WSeS (Imm2) was studied in PET-OMAD-S+D3(BJ) (machine-learned potential), where its total energy with respect to the C2/m configuration with 65% unlike-atom pairs equals -0.640 meV atom⁻¹.